At the r2SCAN+rVV10 level, a Co atom (bonded to 2 C, and to 4 Co of the surface) of intact adsorbed CoCp2 on bare Co(0001) (coverage 1.19 per nm²) (remark: partly dissociated, with a bond stretched by over 18%; at best metastable, as a reacted form is lower) shows a minimum bond distance r_min(Co–C) of 2.12 Å, a largest bonded Co–C distance of 2.15 Å, a shortest bond length Co-Co (to the surface) of 2.26 Å, a longest bond length Co-Co (to the surface) of 2.66 Å and a height h above the top non-H atom of the adsorbate-free slab of 1.8 Å.